DFT results

| formula | symmetry | functional | remark | mean density of states in a window of roughly ±0.2 eV centred on EF [states/eV per atom] |
|---|---|---|---|---|
| Ti5 W4 | P-3m1, #164 | MS-PBEl | - | 1.361 |
| Cd5Cu | P4/mmm | r2SCAN | doubtful: the k-mesh, or the interpolation on it, may be too coarse | 0.357 |